Relaxed structures from a DFT study of the reaction CCHCHCC* → CCHCHC* + C* on Rh(211) precovered with 16.9 O per nm²

They can include metastable forms and reference structures, such as a clean host or a free molecule. Learned potentials proposed many of the starting structures, and made any amorphous part.

A slab (O18Rh72), relaxed in rev-vdW-DF2 with the first 36 atoms held:
90
Lattice="10.4379 0 0 -2.0876 10.227 0 0 0 25" pbc="T T F"
Rh 9.394 0.852 6
Rh 7.307 2.557 6
Rh 5.219 4.261 6
Rh 3.131 5.966 6
Rh 1.044 7.67 6
Rh -1.044 9.375 6
Rh 3.479 0 6.778
Rh 1.392 1.704 6.778
Rh -0.696 3.409 6.778
Rh 7.654 5.114 6.778
Rh 5.567 6.818 6.778
Rh 3.479 8.523 6.778
Rh 5.915 0.852 7.556
Rh 3.827 2.557 7.556
Rh 1.74 4.261 7.556
Rh -0.348 5.966 7.556
Rh 8.002 7.67 7.556
Rh 5.915 9.375 7.556
Rh 0 0 8.334
Rh 8.35 1.704 8.334
Rh 6.263 3.409 8.334
Rh 4.175 5.114 8.334
Rh 2.088 6.818 8.334
Rh 0 8.523 8.334
Rh 2.436 0.852 9.112
Rh 0.348 2.557 9.112
Rh 8.698 4.261 9.112
Rh 6.611 5.966 9.112
Rh 4.523 7.67 9.112
Rh 2.436 9.375 9.112
Rh 6.959 0 9.89
Rh 4.871 1.704 9.89
Rh 2.783 3.409 9.89
Rh 0.696 5.114 9.89
Rh -1.392 6.818 9.89
Rh 6.959 8.523 9.89
Rh 9.399 0.86 10.641
Rh 7.304 2.558 10.627
Rh 5.204 4.267 10.648
Rh 3.129 5.939 10.697
Rh 1.064 7.654 10.674
Rh -1.016 9.377 10.659
Rh 1.379 1.689 11.399
Rh 9.709 3.414 11.381
Rh 7.658 5.134 11.434
Rh 5.561 6.806 11.479
Rh 3.479 8.518 11.474
Rh 1.396 10.21 11.46
Rh 5.932 0.907 12.117
Rh 8.025 7.689 12.12
Rh 3.75 2.538 12.184
Rh 1.642 4.201 12.221
Rh -0.349 5.96 12.168
Rh 5.92 9.389 12.165
Rh 6.33 3.413 12.897
Rh 0.055 0.043 12.952
Rh 8.361 1.738 12.97
Rh 2.108 6.744 12.974
Rh -0.021 8.541 12.994
Rh 4.188 5.031 13.073
Rh 8.87 4.224 13.749
O 0.553 3.626 13.94
O 2.965 2.146 14.031
O 7.759 7.332 14.043
O 5.657 0.752 14.062
O 5.756 9.143 14.163
Rh 2.388 9.385 14.218
Rh 6.628 5.696 14.344
Rh 4.494 7.576 14.358
O 5.39 4.085 14.495
O 1.245 7.836 14.451
O 3.176 6.081 14.589
Rh 1.997 0.439 14.673
Rh -0.183 1.962 14.759
Rh 7.35 0.724 15.107
Rh 7.572 9.07 15.059
Rh 4.665 2.162 15.209
O 8.406 5.314 15.295
Rh 1.958 3.393 15.368
Rh -1.178 7.174 15.413
O 3.655 8.803 15.55
O 3.739 0.424 15.642
O 5.756 6.836 15.612
Rh 1.311 6.118 15.677
O -0.997 9.22 15.686
O 9.245 0.642 15.752
O 6.346 1.865 16.17
O 3.545 3.223 16.329
O 1.113 4.505 16.599
O 0.039 6.912 16.776
